First-principles data

NaReF6 (R-3m) | DFT (PBEsol) | formation energy per atom -2.28 eV atom⁻¹
tetragonal HfZnCu2S4 (P-42m) | r2SCAN meta-GGA | formation energy per atom -0.96 eV atom⁻¹
Mo5Co (C2/m) | r2SCAN meta-GGA | formation energy per atom 0.34 eV atom⁻¹
trigonal CoRhRu (P3m1) | r2SCAN meta-GGA (remark: doubtful: it includes the strain energy of another functional's geometry) | formation energy per atom 0.06 eV atom⁻¹
orthorhombic Ni4RuPt3 (Pmm2) | MACE-MPA-0 (machine-learned potential) | formation energy per atom 0.00 eV atom⁻¹
trigonal SnHfS2Te2 (P-3m1) | HSE06+D3(BJ) (remark: doubtful: it includes the strain energy of another functional's geometry) | formation energy per atom -0.75 eV atom⁻¹
monoclinic C7H8N4Te (P2_1) | rVV10 | formation energy per atom -0.01 eV atom⁻¹
Mg3Y3RhAgAu (P-6) | PET-MAD-S 1.6 (machine-learned potential) | formation energy per atom -0.58 eV atom⁻¹